Simulation summary

[PBE] Cd4SSeTe2 in Pm, monoclinic, +1% [010] uniaxial strain, lateral dimensions fixed: E(ε) − E(0) = 0.458 meV atom⁻¹, uniaxial stress (+ tensile, − compressive) = 0.595 GPa
[MACE-MPA-0 (machine-learned potential)] CaC2-type BaO2, +1.6% equibiaxial strain in (100): E(ε) − E(0) = 3.951 meV atom⁻¹, average in-plane normal stress (+ tensile, − compressive) = 2.214 GPa
[PBE] CaMg4Y in P-6m2, hexagonal, +0.8% equibiaxial strain in (0001) (remark: doubtful: it includes the strain energy of another functional's geometry): E(ε) − E(0) = -0.999 meV atom⁻¹
[PET-OMAD-S (machine-learned potential)] PbTiN2 in P4/nmm, -3.6% biaxial strain in the (100) plane, other dimensions held: E(ε) − E(0) = 36.03 meV atom⁻¹, average in-plane normal stress (+ tensile, − compressive) = -12.67 GPa
[MACE-MPA-0 (machine-learned potential)] Hf2O8TiZr in Pm, monoclinic, -3% equibiaxial strain in (001): E(ε) − E(0) = 10.76 meV atom⁻¹, average in-plane normal stress (+ tensile, − compressive) = -5.185 GPa
[MACE-MPA-0 (machine-learned potential)] O6Pb2SnTi in Pmm2, orthorhombic, -1% equibiaxial strain in (100): E(ε) − E(0) = 1.602 meV atom⁻¹, average in-plane normal stress (+ tensile, − compressive) = -1.929 GPa
[CHGNet 0.3.0 (machine-learned potential)] NbSe4V in Cmmm, orthorhombic, +1% equibiaxial strain in (001): E(ε) − E(0) = 1.752 meV atom⁻¹, average in-plane normal stress (+ tensile, − compressive) = 1.348 GPa
[PBEsol] Co5CuPt2 in P3m1, trigonal, +1% equibiaxial strain in (0001) (remark: doubtful): E(ε) − E(0) = 3.632 meV atom⁻¹
[MACE-MPA-0 (machine-learned potential)] GeNi2Si in Pmm2, orthorhombic, under uniaxial strain of +1.5% in the [100] direction (remark: doubtful): E(ε) − E(0) = 0.400 meV atom⁻¹, uniaxial stress (+ tensile, − compressive) = 0.706 GPa
[PET-MAD-S 1.6+D3(BJ) (machine-learned potential)] Bi2SbScTe6 in R3m, rhombohedral, (0001)-plane biaxial strain: +2.4%, cell clamped out of plane: E(ε) − E(0) = 9.102 meV atom⁻¹, average in-plane normal stress (+ tensile, − compressive) = 1.754 GPa
[PBE] Al3InO8Zn2 in Cm, monoclinic, -3% equibiaxial strain in (010): E(ε) − E(0) = 17.56 meV atom⁻¹, average in-plane normal stress (+ tensile, − compressive) = -8.581 GPa
[PET-MAD-S 1.6 (machine-learned potential)] ScInN2 in P4/mmm, -0.5% uniaxial strain along [001]: E(ε) − E(0) = 0.241 meV atom⁻¹, uniaxial stress (+ tensile, − compressive) = -1.311 GPa
[rigid-ion Morse (force field)] Ba2O6SnTi in P4/mmm, tetragonal, under uniaxial strain of +3% in the [100] direction: E(ε) − E(0) = 8.645 meV atom⁻¹, uniaxial stress (+ tensile, − compressive) = 6.746 GPa
[PBEsol] GaInTe2 in I222, orthorhombic, (010)-plane biaxial strain: +2%, cell clamped out of plane: E(ε) − E(0) = 4.666 meV atom⁻¹, average in-plane normal stress (+ tensile, − compressive) = 1.269 GPa
[RPBE] AsClGaLi in I2_12_12_1, orthorhombic, +2% equibiaxial strain in (010): E(ε) − E(0) = 1.993 meV atom⁻¹, average in-plane normal stress (+ tensile, − compressive) = 0.597 GPa
[GFN1-xTB (tight binding)] Al3As2Ga2P3 in R3m, rhombohedral, -1.5% equibiaxial strain in (0001): E(ε) − E(0) = 4.616 meV atom⁻¹, average in-plane normal stress (+ tensile, − compressive) = -2.300 GPa